crystal  system  method  remark  lattice thermal conductivity κL at room temperature in the mass-only approximation for defect scattering [W/m-K]
4H-SiC  arsenic dopant on a carbon site, 4H polytype, hexagonal (h) C site, charge +1, no free-carrier scattering, 1e20 defects/cm³, averaged over directions  r2SCAN + T-matrix and Boltzmann transport  this method missed its lab check on dopants that give free carriers  198